DFT results

1. gas-phase DEA channel HfF(OH)3 + e⁻ → HfF(OH)2⁻ + OH: B2GP-PLYP-D3(BJ)//ωB97X-D3(BJ) (remark: not checked against measurements) thermochemical threshold energy at 0 K 5.02 eV
2. Sn-O scission by NH3(aq) in Sn(CH3)(OH)2-OSn(OH)2CH3 (Sn-oxo resist cluster model), 3 additional explicit H₂O, etchant at 1 mol L⁻¹, path starting with binding of the new group at the metal center: ωB97M-V/SMD//B3LYP-D4 (remark: this method missed its lab check; includes the metal's uptake of water; the metal may hold too few waters; forms with a further bridge, which can be much lower, were left out) Gibbs energy of the reactant complex relative to the separated reactants (25 °C) 7.1 kJ/mol, Gibbs energy of the first transition state relative to the separated reactants (Sn-N forms, 25 °C) 19.9 kJ/mol, Gibbs energy of the first intermediate relative to the separated reactants (with the bond whole and a new group other than water on the metal, 25 °C) -9.5 kJ/mol, Gibbs energy of the second transition state relative to the separated reactants (2 H transfers, 25 °C) 15.4 kJ/mol, Gibbs energy of the second intermediate relative to the separated reactants (with the bond whole and a new group other than water on the metal, 25 °C) -29.9 kJ/mol, Gibbs energy of the third transition state relative to the separated reactants (Sn-O breaks, 25 °C) -5.3 kJ/mol